{"formula": "amorphous phase of InGaZnO₄ (270 K/ps quench)", "case": "In atom (neighbours O at 2.10, 2.11, 2.12 and 2.27 Å; nearest metal In at 2.92 Å; 1.49 Å from the defect) at an O vacancy (charge +1; the missing O was bonded to 3 In and 1 Ga; nearest metals In at 1.5 Å, In at 2.1 Å, In at 2.4 Å, Ga at 2.8 Å and In at 3.6 Å)", "xc": "r²SCAN", "remark": "not checked against measurements; a learned potential made the glass; this method's Ga and In couplings were 30 to 70% too small in two measured radicals; the isotropic part lacks core polarization; this form is never the stable one in HSE06", "¹¹⁵In Fermi contact hyperfine coupling [MHz]": 1133, "smallest-magnitude eigenvalue of the In-115 hyperfine matrix [MHz]": 1102, "¹¹⁵In hyperfine coupling tensor principal component (intermediate in magnitude) [MHz]": 1108, "¹¹⁵In HFCC (largest-magnitude principal component) [MHz]": 1189}
{"formula": "amorphous 5:1:6 indium-gallium-zinc oxide", "case": "In atom (neighbours O at 2.05, 2.05 and 2.13 Å; nearest metal Zn at 3.32 Å; 1.98 Å from the defect) with the most spin in its sphere at an O vacancy (charge +1; the missing O was bonded to 2 In and 2 Zn; nearest metals In at 2.0 Å, Zn at 2.1 Å, In at 2.2 Å, Zn at 2.6 Å and Ga at 3.6 Å)", "xc": "LAK on r2SCAN geometries", "remark": "not checked against measurements; a learned potential made the glass; the isotropic part lacks core polarization; this form is never the stable one in HSE06", "¹¹⁵In Fermi contact hyperfine coupling [MHz]": 4217, "smallest-magnitude eigenvalue of the In-115 hyperfine matrix [MHz]": 4101, "¹¹⁵In hyperfine coupling tensor principal component (intermediate in magnitude) [MHz]": 4104, "¹¹⁵In HFCC (largest-magnitude principal component) [MHz]": 4446}
{"formula": "amorphous 1:4:1 indium-gallium-zinc oxide", "case": "In atom (neighbours O at 2.08, 2.14, 2.16 and 2.39 Å; nearest metal Zn at 3.24 Å; 2.04 Å from the defect) with the most spin in its sphere at an O vacancy (charge +1; the missing O was bonded to 1 In, 1 Ga and 1 Zn; nearest metals In at 2.0 Å, Ga at 2.1 Å, Zn at 2.2 Å, Ga at 3.3 Å and Ga at 3.7 Å)", "xc": "LAK on r2SCAN geometries", "remark": "not checked against measurements; a learned potential made the glass; the isotropic part lacks core polarization; this form is never the stable one in HSE06", "¹¹⁵In Fermi contact hyperfine coupling [MHz]": 4187, "smallest-magnitude eigenvalue of the In-115 hyperfine matrix [MHz]": 4102, "¹¹⁵In hyperfine coupling tensor principal component (intermediate in magnitude) [MHz]": 4106, "¹¹⁵In HFCC (largest-magnitude principal component) [MHz]": 4353}
{"formula": "amorphous 1:2:1 indium-gallium-zinc oxide", "case": "metal with the most spin at an O vacancy (charge +1)", "xc": "LAK on r2SCAN geometries", "remark": "not checked against measurements; a learned potential made the glass; the isotropic part lacks core polarization; such forms are almost never the stable ones; some sites may ionize in a larger cell", "isotropic ¹¹⁵In hyperfine coupling (mean over 8 sites where that is In) [MHz]": 4572, "¹¹⁵In isotropic hyperfine parameter a_iso (lower end of the range over 8 sites where that metal is In) [MHz]": 1390, "¹¹⁵In isotropic hyperfine constant A_iso (highest of the 8 sites at which that atom is In) [MHz]": 7212, "scatter (1σ) of the isotropic ¹¹⁵In hyperfine coupling (over 8 sites where that is In) [MHz]": 1910}